{"formula": "monoclinic Fe3Se4", "sg": "C2/m, No. 12", "xc": "r²SCAN", "mean Fe Bader volume [Å3]": 11.2, "mean Se Bader volume [Å3]": 26.9}
{"formula": "tetragonal ScTi2GaC", "sg": "P4/mmm, No. 123", "xc": "r²SCAN", "reflectance at a wavelength of 450 nm [%]": 57, "reflectance at a wavelength of 550 nm [%]": 50, "reflectance at a wavelength of 633 nm [%]": 49, "reflectance at a wavelength of 650 nm [%]": 49}